Calculated properties

HSEsol predicts that Sc6GeTe5(010) [No. 12] (t_film = 12.2 Å) has a work function of 3.23 eV.